{"formula": "bare Ru(0001) slab", "case": "surface Ru atom (bonded to 9 Ru, and to N of the adsorbate; 0.1 Å above the adsorbate-free surface's top heavy atom; one of 3 alike) beside intact adsorbed Ta(NtBu)(NEt2)3, areal coverage of 0.63 per square nanometer", "xc": "r2SCAN ΔSCF on r2SCAN+rVV10 geometries", "remark": "its lab check passed, but had no case like this", "Ru 3d5/2 BE (vs. EF, one-point calibration to experiment) [eV]": 279.80, "Ru 3d5/2 binding energy shift relative to the substrate peak [eV]": -0.20, "Ru 3d5/2 XPS shift due to initial-state effects, measured from the substrate's own peak [eV]": -0.13, "final-state (screening) contribution to the Ru 3d5/2 binding energy shift from the substrate line [eV]": -0.07}